Computed values

Q: What does SCAN+rVV10 give for As substituting for P (site 2 of 5) in SbP5 (space group Cm) (1 in 30) (remark: doubtful: it includes the strain energy of another functional's geometry)?
A: The substitution energy E_sub is -0.02 eV.